Calculated properties

Ho2Pt (Pnma)
functional: DFT-r2SCAN
colour parameter L*: 77
a*: -5
b* value: 7
metric chroma C*$_{ab}$: 8

SiTi$_8$ (I4/mmm)
functional: DFT-r2SCAN
colour parameter L*: 77
a*: 2
b* value: -1
metric chroma C*$_{ab}$: 2

As$_3$Ge$_2$Sc$_6$Te (C2/m)
functional: DFT-r2SCAN
colour parameter L*: 69
a*: 1
b* value: -3
metric chroma C*$_{ab}$: 3

AuFe$_4$Hf (F$\bar{4}$3m)
functional: DFT-r2SCAN
colour parameter L*: 82
a*: -1
b* value: 7
metric chroma C*$_{ab}$: 7

La2Au4ZnSn (P-3m1)
functional: DFT-r2SCAN
colour parameter L*: 77
a*: 0.00
b* value: 7
metric chroma C*$_{ab}$: 7

BaGe$_2$Pt$_5$ (Immm)
functional: DFT-r2SCAN
colour parameter L*: 79
a*: -1
b* value: 3
metric chroma C*$_{ab}$: 3

SiV$_5$ (Cmmm)
functional: DFT-r2SCAN
colour parameter L*: 77
a*: 1
b* value: -2
metric chroma C*$_{ab}$: 3

Ga$_3$NiSr$_4$ (Pmm2)
functional: DFT-r2SCAN
colour parameter L*: 75
a*: 2
b* value: 2
metric chroma C*$_{ab}$: 3

AuMgScZn (F$\bar{4}$3m)
functional: DFT-r2SCAN
colour parameter L*: 72
a*: 10
b* value: 10
metric chroma C*$_{ab}$: 14

La3Ni2Rh2Ge4 (Immm)
functional: DFT-r2SCAN
colour parameter L*: 73
a*: 2
b* value: -3
metric chroma C*$_{ab}$: 3

HfNi$_3$ (R$\bar{3}$m)
functional: DFT-r2SCAN
colour parameter L*: 81
a*: 0.00
b* value: -3
metric chroma C*$_{ab}$: 3

InNi$_2$Sn (Pmmn)
functional: DFT-r2SCAN
colour parameter L*: 78
a*: 6
b* value: 5
metric chroma C*$_{ab}$: 8

As$_3$La$_2$Rh$_4$Zn (P$\bar{4}$m2)
functional: DFT-r2SCAN
colour parameter L*: 74
a*: 4
b* value: -1
metric chroma C*$_{ab}$: 4

FrRu2O8 (R-3m)
functional: DFT-r2SCAN
colour parameter L*: 47
a*: 1
b* value: -8
metric chroma C*$_{ab}$: 8

Au$_3$SnY$_4$ (Pmm2)
functional: DFT-r2SCAN
colour parameter L*: 76
a*: -2
b* value: 7
metric chroma C*$_{ab}$: 7

Au$_2$Ca$_2$La (P4/mbm)
functional: DFT-r2SCAN
colour parameter L*: 81
a*: 1
b* value: 3
metric chroma C*$_{ab}$: 4

CuMgSi (C2/m)
functional: DFT-r2SCAN
colour parameter L*: 77
a*: 1
b* value: -2
metric chroma C*$_{ab}$: 3

CuScSi (P2$_1$/m)
functional: DFT-r2SCAN
colour parameter L*: 77
a*: -2
b* value: 2
metric chroma C*$_{ab}$: 3

CuMg$_{14}$Y (P$\bar{6}$m2)
functional: DFT-r2SCAN
colour parameter L*: 92
a*: 0.00
b* value: 2
metric chroma C*$_{ab}$: 2

Y8InSe4 (I4/m)
functional: r2SCAN+rVV10
colour parameter L*: 71
a*: 2
b* value: 6
metric chroma C*$_{ab}$: 6

GaIn$_5$Sn (Imma)
functional: DFT-r2SCAN
colour parameter L*: 95
a*: 0.00
b* value: 0.00
metric chroma C*$_{ab}$: 0.00

ordered Mg$_{0.5}$Zn$_{0.5}$Rh (P4/mmm)
functional: DFT-r2SCAN
colour parameter L*: 75
a*: 2
b* value: -2
metric chroma C*$_{ab}$: 3

RuSi$_2$Zr$_6$ (P$\bar{6}$2m)
functional: DFT-r2SCAN
colour parameter L*: 77
a*: -1
b* value: 1
metric chroma C*$_{ab}$: 1

N$_6$W$_2$Y$_3$ (I4/mmm)
functional: DFT-r2SCAN
colour parameter L*: 53
a*: 0.00
b* value: -15
metric chroma C*$_{ab}$: 15

Y3Au2Zn (P4/mmm)
functional: DFT-r2SCAN
colour parameter L*: 73
a*: -1
b* value: 7
metric chroma C*$_{ab}$: 7

FePt$_2$ (Cmcm)
functional: DFT-r2SCAN
colour parameter L*: 84
a*: 1
b* value: 0.00
metric chroma C*$_{ab}$: 1

Sr2Pt6SiB (R-3m)
functional: DFT-r2SCAN
colour parameter L*: 78
a*: 2
b* value: 0.00
metric chroma C*$_{ab}$: 2

Y2IrIn8 (P4/mmm)
functional: DFT-r2SCAN
colour parameter L*: 84
a*: -1
b* value: 0.00
metric chroma C*$_{ab}$: 1

FeV$_3$ (Pm$\bar{3}$n)
functional: DFT-r2SCAN
colour parameter L*: 85
a*: 0.00
b* value: 4
metric chroma C*$_{ab}$: 4

TiNbPdZn (P4mm)
functional: DFT-r2SCAN
colour parameter L*: 81
a*: 1
b* value: 4
metric chroma C*$_{ab}$: 4

GaHfIr$_4$Zn$_2$ (P4/mmm)
functional: DFT-r2SCAN
colour parameter L*: 74
a*: -2
b* value: -5
metric chroma C*$_{ab}$: 5

YSc2Ag4Si4 (Immm)
functional: DFT-r2SCAN
colour parameter L*: 77
a*: -2
b* value: 3
metric chroma C*$_{ab}$: 3